First-principles data

Compound; Space group; Method; Electrons' deformation potential [eV]
InGeSe; R-3m; strained cells' levels (r²SCAN, without spin-orbit coupling); 4.7
CsKIn2Sb8; C2; strained cells' levels (r²SCAN, without spin-orbit coupling); 1.8